Simulation summary

reaction Ir(CH2CHCHCH2)(Cp)* → Ir(Cp)* + CH2CHCHCH2* on Ir(111) precovered with 7.4 O per nm², supercell area of 1.61 nm² by harmonic transition-state theory on RPBE//rev-vdW-DF2 (remark: DFT didn't follow the whole path; may be too fast, as any rise to the separated fragments isn't counted) => log10 of the reactive uptake coefficient at 300 °C, excluding site blocking by the layer -17.6
dissociation of adsorbed Ni(CH2CHCH2)2 into Ni(CH2CHCH2)(CH2CHCH)* and H* on Si-terminated NiSi2(111) bearing 5.2 CH2CHCH2 per nm², supercell area of 1.15 nm² by harmonic transition-state theory on r2SCAN+rVV10//rev-vdW-DF2 (remark: the same calculation in rev-vdW-DF2 missed its lab check on clean surfaces' barriers; the layer has a lower arrangement that the search missed; the layer rearranges into a higher form than its reference, and a lower one may exist; the search may have missed a lower arrangement of the layer; any barrier to entering the layer is left out; may be too fast, as any rise to the separated fragments isn't counted) => log10 of the reactive uptake coefficient at 300 °C, excluding site blocking by the layer -14.5
Rh(acac)(CO)2* → Rh(acac)(CO)* + CO* on Rh(211) with 7.9 O per nm² preadsorbed, 1.78 nm² cell, acac: acetylacetonate by harmonic transition-state theory on r2SCAN+rVV10//rev-vdW-DF2 (remark: the same calculation in rev-vdW-DF2 missed its lab check on clean surfaces' barriers; the slab's lower magnetic state isn't used; may be too fast, as any rise to the separated fragments isn't counted) => log10 of the reactive uptake coefficient at 300 °C, excluding site blocking by the layer 0.0
dissociation of adsorbed CH3CH(CH3)OH into adsorbed CH3CH(CH3)O and H on CH2CHCHCH2-precovered Mo(110) (1.8 CH2CHCHCH2 per nm²), supercell area of 1.12 nm² by harmonic transition-state theory on r2SCAN+rVV10//rev-vdW-DF2 (remark: the same calculation in rev-vdW-DF2 missed its lab check on clean surfaces' barriers; the layer has a lower arrangement that the search missed; any barrier to entering the layer is left out; may be too fast, as any rise to the separated fragments isn't counted) => log10 of the reactive uptake coefficient at 300 °C, excluding site blocking by the layer 0.0
reaction SiH3N(CH3)2* → N(CH3)2* + SiH3* on Co/Si-terminated CoSi(100) precovered with 1.9 (EtCp) per nm², supercell area of 1.56 nm² by harmonic transition-state theory on r2SCAN+rVV10//rev-vdW-DF2 (remark: the same calculation in rev-vdW-DF2 missed its lab check on clean surfaces' barriers; the energy of spin polarization is rev-vdW-DF2's; only an estimate, as no saddle converged; the slab's lower magnetic state isn't used; may be too fast, as any rise to the separated fragments isn't counted) => log10 of the reactive uptake coefficient at 300 °C, excluding site blocking by the layer -0.3
the reaction Ti(CH3)2Cp2* → Ti(CH3)Cp2* + CH3* on Si-terminated C54-TiSi2(111) precovered with 5.5 I per nm², 1.82 nm² cell by harmonic transition-state theory on optB88-vdW//rev-vdW-DF2 (remark: the same calculation in rev-vdW-DF2 missed its lab check on clean surfaces' barriers; any barrier to entering the layer is left out; no saddle, and the path may rise further; may be too fast, as any rise to the separated fragments isn't counted) => log10 of the reactive uptake coefficient at 300 °C, excluding site blocking by the layer -1.1
elementary step SiHI3* → SiI3* + H* on Si-terminated MoSi2(10-11) (hexagonal phase) by harmonic transition-state theory on RPBE//rev-vdW-DF2 (remark: the saddle is mainly another motion than the bond's breaking; further bonds break past the saddle) => log10 of the reaction probability per gas-surface collision at 300 °C -10.6
reaction Ru(dmbd)(CO)3* → Ru(CO)3* + dmbd* on Al-terminated RuAl(100) precovered with 22.3 Ru per nm², 1.61 nm² cell, dmbd: 2,3-dimethylbutadiene by harmonic transition-state theory on RPBE//rev-vdW-DF2 (remark: the surface itself rearranges; may include the slab's own magnetism; the layer rearranges into a higher form than its reference, and a lower one may exist; the search may have missed a lower arrangement of the layer; no saddle was found on the path; may be too fast, as any rise to the separated fragments isn't counted) => log10 of the reaction probability per gas-surface collision at 300 °C 0.0